First-principles data

Formula; Symmetry; Method; Remark; E_f [eV atom⁻¹]
MgScAu2Si2; P-6m2; DFT-LDA; doubtful: it includes the strain energy of another functional's geometry; -0.7
BiScO3; R3c; r2SCAN meta-GGA; -; -2.6
K3Na2AgTe3; Amm2; SevenNet-l3i5 (machine-learned potential); -; -0.9
BaPt3P; P4mm; OFR2; -; -0.8
Mo3Ni2; C2/m; SevenNet-l3i5 (machine-learned potential); -; 0.0
HfGa2Al3; P-4m2; DFT (PBEsol); -; -0.2
RuIrGe2; P4/mmm; HSE06 hybrid DFT; -; -0.2
YTeI; Pmmn; rev-vdW-DF2; -; -1.7
CsNa2Au3; P4/mmm; DFT (PBEsol); -; -0.1
Cd2Si2Bi3Sb; C2; HSE06 hybrid DFT; -; 0.1
Y4ZnSi3; P4/mmm; PET-OMat-S (machine-learned potential); -; -0.5
Sn2Te3; R-3m; MACE-MPA-0 (machine-learned potential); doubtful: it includes the strain energy of another functional's geometry; -0.2
MgLaPd2Al; I-4m2; r2SCAN meta-GGA; -; -0.8
Gd2B; R-3m; SOGGA; -; 0.1
ZrSnPtTe6; Cm; DFT-LDA; doubtful: it includes the strain energy of another functional's geometry; -0.4
In3Ga5Sb8; R3m; PET-OMAD-S (machine-learned potential); -; -0.1